DFT results

[PBEsol] GaInAsSb (space group C2/m): average of the 8 shortest interatomic distances from the In site = 2.979 Å